Simulation summary

[r2SCAN+SOC] LuZnGa2 (P4/mmm): density of states within about 0.2 eV of the Fermi level = 0.244 states/eV per atom, mean Fermi velocity = 9.930 10⁵ m/s